Calculated properties

Substitutional Mo on the W site (next to 8 W) in tetragonal TaW3 [P4/mmm] (site fraction 1/24) was studied in r2SCAN meta-GGA, where its mean density of states in a window of roughly ±0.4 eV centred on E_F equals 0.383 states/eV per atom.
tetragonal Ru2Co2Cu4Al7Cd [I4mm] (far configuration) was studied in DFT (PBEsol), where its mean density of states in a window of roughly ±0.4 eV centred on E_F equals 0.343 states/eV per atom.
Within r2SCAN+rVV10, substitutional Te on the Se site (site 1 of 3) in orthorhombic TaW3S2Se6 [Pmm2] (site fraction 1/12) is found to have a mean density of states in a window of roughly ±0.4 eV centred on E_F of 0.321 states/eV per atom.
Within AM05, tetragonal Ta3B2 [P4/mbm] is found to have a mean density of states in a window of roughly ±0.4 eV centred on E_F of 0.291 states/eV per atom.